Compound	System	Method	Remark	Polar cation–anion offset (out of plane, cation plane no. 13) [Å]	Polar cation–anion offset (out of plane, cation plane no. 14) [Å]	Polar cation–anion offset (out of plane, cation plane no. 15) [Å]	Polar cation–anion offset (out of plane, cation plane no. 16) [Å]	Polar cation–anion offset (out of plane, cation plane no. 17) [Å]
FE PbZr$_{0.5}$Ti$_{0.5}$O$_3$ (tetragonal, P4mm, (001) orientation) contacted on both sides by VN(001) electrodes shorted together	17 cation planes thick, ending in (Zr,Ti)O2, ordered alloy, rock-salt VN strained to fit the film, abrupt single-domain model, planes counted from the interface that the polarization points away from	r2SCAN+rVV10	not checked against measurements	0.33	0.44	0.30	0.43	0.16
a shorted capacitor of tetragonal (P4mm) BaTiO3 (001) on SrO-ended SrRuO3(001) and under Ag(001)	17 cation planes thick, ending in TiO2, cubic perovskite SrRuO3 and fcc Ag strained to fit the film, abrupt single-domain model, polarized away from the top interface, reached by spontaneous reversal from the opposite polarity, planes counted from the interface that the polarization points away from	r2SCAN+rVV10	not checked against measurements	0.15	0.13	0.15	0.14	0.11
tetragonal P4mm BaTiO$_3$ (001) grown on a SrO-terminated SrRuO$_3$(001) bottom electrode and capped with a Pd(001) top electrode, in short circuit	film of 17 cation planes, TiO$_2$-terminated on both sides, cubic SrRuO$_3$ perovskite and fcc palladium adopting the film's in-plane lattice, abrupt single-domain model, polarized away from the top interface, planes counted from the interface P points away from	r2SCAN+rVV10	not checked against measurements	0.13	0.11	0.13	0.12	0.09